Simulation summary

PBEsol run on Bi2Te2SeS in P-1, fixed Sb2Te2SeS cell finished: avg. NN distance rNN = 2.693 Å, average first-shell bond length around the Bi site = 2.959 Å
PBEsol run on Sc2ZrCu3 in P4/mmm finished: cell volume per atom = 17 Å³/atom
r2SCAN run on Ruddlesden-Popper K3Zn2F7, under biaxial strain of +2.4% in the (100) plane finished: lowest Γ-point phonon frequency excluding acoustic modes (imaginary reported as negative) = 64.81 cm^-1, average high-frequency dielectric constant = 2.144, directionally averaged long-wavelength refractive index = 1.464
HSE06 run on Cd3HgZn2Te6 in P3m1, under 0.5 GPa pressure finished: cell volume per atom = 33 Å³/atom
HSE06 run on ordered In0.5Ga0.5Te in P3m1 finished: computed minimum direct energy gap = 0.954 eV
DD-r²SCANH+SOC run on Cu2Ga2Se3Te in C2 finished: computed band gap = 1.1 eV
LDA run on Rb2Ag2SeTe in P-6m2, under biaxial strain of -2% in the (10-10) plane finished: lowest Γ-point phonon frequency excluding acoustic modes (imaginary reported as negative) = 43.44 cm^-1
optB86b-vdW run on Zn3N2 in C2/m finished: computed band gap = 0.0 eV; vs experiment: Zn3N2 (anti-bixbyite, Ia-3): optical gap 1.49 eV (direct; sputtered polycrystalline film with about 5 at.% oxygen, Tauc plot)
optB88-vdW run on Ta6Mn4CoPd in I4/mmm (remark: doubtful: it includes the strain energy of another functional's geometry) finished: E_f = -0.2 eV per atom
HSE06 run on Cd2MnS3 in P6_3mc, under biaxial strain of +1% in the (11-20) plane (remark: not the ground state) finished: computed band gap = 1.9 eV
PBEsol run on LiC2N2Br in C2/m finished: computed minimum direct energy gap = 4.684 eV
r2SCAN run on Cu2CaSiS4 in I-42m finished: E_f = -1.0 eV per atom